Calculated properties

1. η-MgZn2 (P63/mmc): DFT-PBE DOS near EF (about ±0.4 eV) 0.232 states/eV per atom
2. CuCoGe2(100) slab (#31), film 7.1 angstroms in thickness: DFT-PBE DOS near EF (about ±0.4 eV) 0.707 states/eV per atom
3. Pd (Fm-3m): TPSS (remark: doubtful) DOS near EF (about ±0.4 eV) 1.590 states/eV per atom
4. RuBiO3 (#161), neutral vacancy on the Ru sublattice, 30-atom supercell: DFT-PBEsol (remark: doubtful) DOS near EF (about ±0.4 eV) 0.646 states/eV per atom
5. PdNiSi (P31m): DFT (LDA) DOS near EF (about ±0.4 eV) 0.234 states/eV per atom
6. Au5CuSn6 (P-3m1), Zn substituting for Au (site 2 of 3), 20% Zn: DFT-PBEsol DOS near EF (about ±0.4 eV) 0.356 states/eV per atom
7. Nb2Ti2C3N (#139): DFT-PBEsol DOS near EF (about ±0.4 eV) 0.319 states/eV per atom
8. L21 InAu2Lu: WC DOS near EF (about ±0.4 eV) 0.368 states/eV per atom
9. ReHgO3 (#221), substitutional In impurity at the Re site, 1 of 8 replaced: DFT-PBE DOS near EF (about ±0.4 eV) 0.539 states/eV per atom
10. ordered W0.375Mo0.625N (#187), substitutional S impurity at the N site (site 4 of 4), 4.17% S-doped: DFT-r2SCAN DOS near EF (about ±0.4 eV) 0.400 states/eV per atom
11. Nb4ZrHf3N8 (#187), substitutional O impurity at the N site (next to 3 Hf and 3 Nb), 1 of 16 replaced: DFT-r2SCAN DOS near EF (about ±0.4 eV) 0.349 states/eV per atom
12. ZrIrNi2Si4 (Pm): DFT-PBEsol DOS near EF (about ±0.4 eV) 0.374 states/eV per atom
13. TiScC2 (#166), substitutional Hf impurity at the Sc site, 14.3% Hf-doped: WC DOS near EF (about ±0.4 eV) 0.381 states/eV per atom
14. Nb6AlGa (Pm-3), Pb substituting for Ga, 1 in 4: DFT-PBEsol DOS near EF (about ±0.4 eV) 1.209 states/eV per atom
15. Ti4C3 (#166): optB88-vdW DOS near EF (about ±0.4 eV) 0.616 states/eV per atom
16. C54 TiSi2 (Fddd), neutral N interstitial, under -3% of biaxial strain in the (010) plane, 36-atom cell: DFT-r2SCAN DOS near EF (about ±0.4 eV) 0.312 states/eV per atom
17. Pt2Pd2GeSi3 (Pm), Bi substituting for Si (site 3 of 3), under -1.6% of biaxial strain in the (001) plane (on the ordered crystal's own axes), 8.33% Bi: BLYP DOS near EF (about ±0.4 eV) 0.310 states/eV per atom
18. SnIn2Au2Sb (#25), substitutional Ag impurity at the In site (site 1 of 4), 1 of 8 replaced: DFT-PBEsol DOS near EF (about ±0.4 eV) 0.386 states/eV per atom
19. Al2CoRu (#166), substitutional Sn impurity at the Al site (next to 2 Co and 6 Ru), 25% Sn-doped: LDA+SOC DOS near EF (about ±0.4 eV) 0.326 states/eV per atom
20. InTaS2 (#156), substitutional P impurity at the S site, 1 of 18 replaced: DFT-PBE DOS near EF (about ±0.4 eV) 0.351 states/eV per atom
21. TiC (P63/mmc), P substituting for C, 1 in 16: optB88-vdW DOS near EF (about ±0.4 eV) 0.194 states/eV per atom
22. Nb3ZrB8 (#191), neutral vacancy on the B sublattice (site 1 of 2), 24-atom supercell: DFT-r2SCAN DOS near EF (about ±0.4 eV) 0.231 states/eV per atom
23. Hf4N3 (#160): DFT-PBE (remark: doubtful) DOS near EF (about ±0.4 eV) 0.423 states/eV per atom
24. Ag3Sb (Pmm2): DFT-PBEsol DOS near EF (about ±0.4 eV) 0.266 states/eV per atom
25. Ti3Ni3Al2 (Pm), Cu substituting for Ni (site 2 of 3), 16.7% Cu: PW91 DOS near EF (about ±0.4 eV) 0.981 states/eV per atom
26. YGa2 (P6/mmm), neutral Ga vacancy, 24-atom cell: RPBE DOS near EF (about ±0.4 eV) 0.508 states/eV per atom
27. Si2CGe (Pm), neutral C vacancy (next to 3 Ge and 1 Si), 32-atom cell: DFT-PBEsol DOS near EF (about ±0.4 eV) 0.160 states/eV per atom
28. FeMn2SSe2 (#156), neutral Mn-on-S antisite defect, 24-atom supercell: DFT-PBEsol DOS near EF (about ±0.4 eV) 0.819 states/eV per atom, spin polarization around the Fermi energy -19.08 %, total spin moment per cell 41.53 Bohr magnetons, highest spin magnetic moment among all atomic sites 3.812 Bohr magnetons
29. β-Pt2Si: BLYP DOS near EF (about ±0.4 eV) 0.202 states/eV per atom
30. L11 CuNi: DFT-PBEsol (remark: doubtful) DOS near EF (about ±0.4 eV) 0.925 states/eV per atom
31. TiZr3HfN5 (#160), substitutional Pb impurity at the Hf site, 1 of 4 replaced: DFT-PBE DOS near EF (about ±0.4 eV) 0.322 states/eV per atom
32. NbWGeSi3 (#6): r2SCAN+rVV10 DOS near EF (about ±0.4 eV) 0.237 states/eV per atom